Calculated properties

compound; space group; system; theory; result
Ga3SbN2As2; Pm; on the lattice of Ga3AlN2As2; DFT-r2SCAN; calculated E_gap 0.0 eV
YAg2Ga2; I4/mmm; -; WC; electronic density of states near the Fermi level (within about 0.2 eV) 0.535 states/eV per atom
orthorhombic ordered PbHgS1.5Te0.5; Amm2; -; AM05; atomic volume 30 Å³/atom
CrCoCuCd; P4/nmm; on the lattice of CrCoCuIn; DFT-r2SCAN; net magnetization 1.0 μB per atom